Calculated properties

Task: estimate the r²SCAN with HSE06 band edges + a polaron self-interaction correction result for a substitutional zinc impurity at the aluminum site in Al7GaN8 (space group Cm) (ordered alloy, Wyckoff position 2a, neighbors: 4 N, mean distance 1.90 Å, optimal growth conditions for incorporation on this site, element-referenced chemical potentials Zn: 0 eV, Al: -2.23 eV) (remark: not checked against measurements).
Answer: defect formation energy at the valence band maximum (q = 0) 2.53 eV